formula, symmetry, system, functional, remark, result
TiNbV4, F-43m, "neutral V-on-Nb antisite, 24-atom cell", DFT-r2SCAN, -, DOS within ~0.4 eV of EF 1.701 states/eV per atom
AuCu3-type YbSn3, -, -, DFT-HSE06, doubtful, DOS within ~0.2 eV of EF 0.219 states/eV per atom; average band velocity magnitude at EF 8.386 10⁵ m/s